Calculated properties

compound; symmetry; system; functional; remark; result
amorphous In-Ga-Zn-O (In:Ga:Zn = 1:3:2); -; Ga atom (bonded to 4 O at 1.80 to 1.91 Å), pristine, quenched model 8; HSE06 on r2SCAN geometries; "such values missed their lab check; a learned potential made the glass"; quadrupole coupling C_Q of ⁷¹Ga 22.3 MHz
w-AlN; -; complex of aluminum-site lithium and aluminum-site scandium, charge 0, spin 1, about Cs symmetry, nucleus: Al with 4 N at 1.87 to 1.89 Å, 1.89 Å from the atom with the most spin, mean of 2 alike; DD-PBE0 on HSE06 geometries; -; "quadrupole coupling eQVzz/h of ²⁷Al 3.64 MHz; net spin on the atom (in its Voronoi cell) -0.002 electrons"
gaseous MoCl(NCMe); -; name: (acetonitrile)chloromolybdenum; binary-encounter-Bethe (BEB) theory on G0W0 levels//ωB97X-D3(BJ); "not checked against measurements; a ground state's spin is unsure"; "total electron-impact ionization cross section at 50 eV 17.5 Å²; total electron-impact ionization cross section at 70 eV 18.0 Å²; total electron-impact ionization cross section at 100 eV 17.1 Å²; total electron-impact ionization cross section at 200 eV 13.3 Å²; total electron-impact ionization cross section at 500 eV 7.68 Å²; total electron-impact ionization cross section at 1000 eV 4.63 Å²"
amorphous In-Ga-Zn-O (In:Ga:Zn = 3:1:1); -; "Zn atom (bonded to 4 O; 3.93 Å from the defect) at an O vacancy (charge 0; the missing O was bonded to 2 In and 2 Zn; nearest metals Zn at 1.6 Å, Zn at 1.8 Å, In at 1.8 Å, In at 2.5 Å and Zn at 3.7 Å)"; r2SCAN meta-GGA; "such values missed their lab check; a learned potential made the glass"; "quadrupole coupling C_Q of ⁶⁷Zn 18.4 MHz; field-gradient asymmetry η 0.56"
(La, F)-codoped Pbcn Hf0.5Zr0.5O2 with 3.12% of the cations replaced by La and 1.56% of the anions by F; -; 0 GPa, Zr16Hf15LaO63F quasirandom supercell, single configuration; r2SCAN+rVV10; -; volume per cation site 36.96 Å³
c-In2O3; -; complex of indium-site molybdenum and an oxygen self-interstitial, charge 0, spin 1/2, on the In site with 6 O at a mean 2.19 Å, about C1 symmetry, nucleus: In with 7 O at 2.14 to 2.30 Å, 3.52 Å from the atom with the most spin; r2SCAN on HSE06 geometries; the isotropic part lacks core polarization; "isotropic ¹¹⁵In hyperfine coupling a 143 MHz; axial ¹¹⁵In hyperfine coupling b (A∥ = a + 2b) 2.23 MHz"
ZrSiO4; I4_1/amd; silicon-site zinc; DD-RSH-CAM; this charge state isn't settled; "distance from the Zn atom to its nearest neighbour, O (charge 0) 1.82 Å; displacement of the Zn atom from the lattice site (charge 0) 0.09 Å; distance from the Zn atom to its nearest neighbour, O (charge -1) 1.83 Å; displacement of the Zn atom from the lattice site (charge -1) 0.22 Å; distance from the Zn atom to its nearest neighbour, O (charge -2) 1.87 Å; displacement of the Zn atom from the lattice site (charge -2) 0.00 Å"
(0001)-oriented LaF3 surface; -; ligand transfer F* + Zn(C2H5)2 → C2H5* + ZnF(C2H5), which hands C2H5 to a top La atom (originally bonded to 9 F), 1.33 nm^2 surface supercell; transition-state theory on ωB97M-V//r2SCAN+rVV10; "r2SCAN+rVV10 missed its lab check on barriers; a lower path may exist; the barrier may be largely the molecule's release from another site; the products lie above the transition state"; "log10 of the rate of crossing the barrier in s⁻¹ (from the gas at 1 Torr, per free site, 150 °C) -12.7; log10 of the rate of crossing the barrier in s⁻¹ (from the gas at 1 Torr, per free site, 250 °C) -10.2; log10 of the rate of crossing the barrier in s⁻¹ (from the gas at 1 Torr, per free site, 350 °C) -8.4; log10 of the rate constant of crossing the barrier in s⁻¹ (from the adsorbed state, 150 °C) -9.0; log10 of the rate constant of crossing the barrier in s⁻¹ (from the adsorbed state, 250 °C) -4.9; log10 of the rate constant of crossing the barrier in s⁻¹ (from the adsorbed state, 350 °C) -2.1"
non-crystalline In-Zn oxide of metal composition In:Zn = 1:1; -; "O atom (bonded to 2 In and 2 Zn; 3.12 Å from the defect) at an O vacancy (charge 0; the missing O was bonded to 2 In and 2 Zn; nearest metals In at 1.7 Å, In at 2.0 Å, Zn at 2.1 Å, Zn at 2.5 Å and In at 3.6 Å)"; r2SCAN meta-GGA; "not checked against measurements; a learned potential made the glass; with the core hole its sign may differ"; "initial-state O 1s binding-energy shift (relative to its element's mean in the defect-free film) 0.48 eV; initial-state O 1s binding-energy shift (relative to the same atom without the defect) 0.26 eV"
short-circuited IrO2(100)/Hf0.5Zr0.5O2(001)/IrO2(100) capacitor with a polar Pca2_1 film and O-terminated electrodes; -; 6 cation planes thick, ordered alloy, rutile IrO2 strained to fit the film, abrupt single-domain model, polarization counted from cubic fluorite, polarity named as it started, at the interface that the polarization points toward; r2SCAN+rVV10; "not checked against measurements; the film distorted out of its phase; the film reconstructed here"; "areal density of contacts from the film's Zr to the electrode's O 6.3 per nm²; shortest length of contacts from the film's Zr to the electrode's O 2.10 Å; mean length of contacts from the film's Zr to the electrode's O 2.32 Å; areal density of contacts from the film's Hf to the electrode's Ir 6.3 per nm²; shortest length of contacts from the film's Hf to the electrode's Ir 2.71 Å; mean length of contacts from the film's Hf to the electrode's Ir 3.26 Å"
amorphous In-Ga-Zn-O (In:Ga:Zn = 1:2:1); -; "Zn atom (bonded to 4 O; 3.89 Å from the defect) at an O vacancy (charge 0; the missing O was bonded to 1 In, 1 Ga and 1 Zn; nearest metals Ga at 1.6 Å, Zn at 1.8 Å, In at 2.5 Å, Zn at 3.2 Å and Ga at 3.3 Å)"; LAK on r2SCAN geometries; "such values missed their lab check; a learned potential made the glass"; quadrupole coupling C_Q of ⁶⁷Zn 24.4 MHz
Ge(001)-(2×1)-H surface; -; "reaction SiCl4(g) + H* → SiCl3* + HCl(g) (exchange with a surface group; the two bonds swap partners) at a surface Ge atom, periodic surface cell, 2.56 nm²"; HSE06-D3(BJ)//r2SCAN+rVV10; not checked against measurements; reaction energy (from the separated reactants to the separated products) -0.01 eV
SiHCl3 on the Ni-precovered (7.8 atoms nm⁻²), Ni/Si-terminated NiSi(111) surface; -; cell cross-section 1.16 nm^2; r2SCAN+rVV10//rev-vdW-DF2; "the same calculation in rev-vdW-DF2 missed its lab check on clean surfaces; an adsorbed state may be short-lived; it may split as it lands"; adsorption energy (negative if bound) -1.92 eV
one S atom on free-standing graphene with a single C vacancy whose 3 rim atoms are replaced by N; -; -; RPBE-D3(0) on r2SCAN+rVV10 geometries; "r2SCAN+rVV10 missed the one such barrier measured; bonds of the sheet break open; partly strain, at r2SCAN+rVV10's lattice constant"; "energy relative to the free atom (at the transition state for passing through) 1.02 eV; energy relative to an adatom on the pristine sheet (at the transition state for passing through) 1.63 eV"
amorphous In-Ga oxide (In:Ga = 1:1); -; "O atom (bonded to 3 In; 3.56 Å from the defect) at interstitial H (charge -1; as a hydroxyl; nearest metals Ga at 2.3 Å, In at 2.6 Å, In at 2.7 Å, Ga at 2.7 Å and Ga at 2.7 Å)"; HSE06 on r2SCAN geometries; "such values missed their lab check; a learned potential made the glass; metals trap two of the electrons, and in HSE06 such forms are almost never as stable as charge +1; includes a lasting rearrangement of the glass; the sign means little, as η is near 1"; quadrupole coupling C_Q of ¹⁷O -3.84 MHz
the reaction CHCHCC* → CHCC* + CH* on Si/Ti-terminated Ti5Si3(0001); -; -; rev-vdW-DF2; "the program warned about an electronic state; a much lower path may exist"; "C-C distance in the transition state (breaking bond) 1.92 Å; magnitude of the transition state's imaginary frequency (rigid slab) 336 cm-1; net Bader charge on the adsorbate in the transition state -3.54 e; zero-point correction to the forward barrier -0.10 eV"